DFT results

Compound & Symmetry & System & Theory & Remark & Result \\
\hline
NaSbI$_{4}$(1 0 0) surface & P2/c & - & r2SCAN+rVV10 & - & ionization potential (IP) 6.36 eV \\
CdIn$_{2}$GeAs$_{4}$(1 0 2) surface & I-42m & - & r²SCAN & - & r2SCAN molecular adsorption energy of NH$_{3}$ -1.09 eV \\
Ti$_{3}$PtC(0 2 3) surface & Cmcm & - & r²SCAN & - & surface energy σ 2.25 J/m2 \\
Ag$_{8}$Al$_{3}$ & C2/m & - & r²SCAN & - & net magnetic moment μ 0.00 μ_B/atom \\
PdTiTe$_{2}$ & P-3m1 & - & r2SCAN+rVV10 & - & modulus of elasticity in shear 34 GPa; elastic modulus (E) 91 GPa \\
1T-VS$_{2}$ & - & - & r2SCAN+rVV10 & the magnetic order is undecided & largest atomic magnetic moment 1.04 μB; spontaneous magnetization 0.22 T; modulus of the electron spin polarization P(E$_{F}$) 63 %; energy change from FM to the most stable non-FM ordering 3 meV per magnetic atom \\
Zn$_{4}$CrSn$_{3}$P$_{16}$O$_{48}$ & P1 & - & HSE & - & theoretical direct gap E$_{g}$^dir 4.00 eV \\
SrMg$_{3}$Zn$_{12}$Te$_{16}$ & I-4m2 & - & HSEsol & - & theoretical band gap in the presence of spin-orbit coupling 1.92 eV; density ρ 5.17 g/cm^3; energy relative to competing phases 59 meV atom⁻¹ \\
ZnBe$_{2}$Te$_{3}$ & Cc & - & HSE & - & ΔH$_{f}$ -0.53 eV/atom \\
GaHf$_{3}$N$_{2}$(10-10) surface & P6$_{3}$/mmc & - & RPBE & - & DFT-RPBE adsorption energy E$_{ad}$ of molecularly adsorbed N$_{2}$ -0.48 eV \\
In7Te10 & R32 & As on Te's site & r2SCAN+rVV10, against HSE06's band edges & - & donor level below the CBM 0.69 eV; energy of the defect's acceptor level (E$_{VBM}$ = 0) 1.03 eV; distance of the deepest charge transition level from the closer band edge 0.69 eV \\
PrBeN & Cmcm & - & r²SCAN & - & cell volume per atom 15.8 Å³/atom \\
Ni2V4O9 & P-3c1 & - & HSE & - & theoretical direct gap E$_{g}$^dir 0.62 eV \\
Rh$_{16}$Pt$_{7}$Ge(0 2 1) surface & Cm & - & r²SCAN & - & surface energy σ 2.32 J/m2 \\
Ti$_{5}$TaN$_{6}$ & C2/m & dilute Se dopant & r²SCAN & - & enthalpy of solution of Se substituting for N 2.93 eV; N-site substitutional solution enthalpy of Se at solute saturation 4.24 eV; misfit volume of substitutional selenium on the nitrogen sublattice 15.5 Å3 \\
tetragonal CdP$_{2}$ & - & substitutional Na on the Cd site & the study of a defect (r2SCAN, along one configuration coordinate) & - & full width at half maximum of the defect emission at 300 K 0.14 eV \\
Rb3GdBr6 & C2 & - & r²SCAN & - & modulus of elasticity in shear 4 GPa; elastic modulus (E) 10 GPa \\
Rb$_{2}$ZnGeTe$_{4}$ & I-42m & - & HSE06+D3 & - & theoretical direct gap E$_{g}$^dir 1.51 eV; theoretical band gap in the presence of spin-orbit coupling 0.85 eV; density ρ 5.40 g/cm^3; energy relative to competing phases -23 meV atom⁻¹ \\
As2Te2S & R-3m & - & HSE & - & theoretical band-gap energy 1.01 eV \\
Y7MnAl24O48 & P1 & - & HSE & - & theoretical band-gap energy 2.99 eV \\
La$_{24}$Al$_{7}$TiO$_{48}$ & Cm & - & HSE & - & ΔH$_{f}$ -3.46 eV/atom \\
TiGeO4 & P-421m & - & DD-r2SCANH with spin-orbit coupling & - & smallest vertical gap relative to the band gap E$_{g}$, both from DD-r2SCANH 0.00 eV \\
Ti4GeC3 & P63/mmc & - & r²SCAN & - & modulus of elasticity in shear 152 GPa; elastic modulus (E) 364 GPa \\
Ba$_{2}$NiUO$_{6}$ & Fm-3m & - & r2SCAN+U & - & density ρ 7.61 g/cm^3; energy relative to competing phases -11 meV atom⁻¹ \\